Calculated properties

Task: estimate the transition-state theory on ωB97M-V//r2SCAN+rVV10 result for 2,2,6,6-tetramethyl-3,5-heptanedione (enol) adsorbed on methylated amorphous SiO₂ as a model for SiOCH, with 2.8 Si–CH₃ nm⁻² and 1.4 OH nm⁻² (1.45 nm² supercell, gas pressure 10 Pa) (remark: not checked against measurements; one patch of a glass that a learned potential made; the slab may have a lower form).
Answer: base-10 logarithm of the equilibrium fractional coverage of the intact adsorbate at 250 °C, without reactions -4.6